DFT results

1. rock-salt magnesium monoxide, osmium on the magnesium site (Os_Mg), charge -1, spin 1/2, about D4h symmetry, nucleus: Mg with 6 O at 2.07 to 2.16 Å, 2.94 Å from the atom with the most spin, mean of 8 alike: PBEsol on HSE06 geometries (remark: the isotropic part lacks core polarization) ²⁵Mg Fermi contact term a_iso -3.36 MHz, anisotropic ²⁵Mg hyperfine coupling constant b (A∥ = a + 2b) -0.15 MHz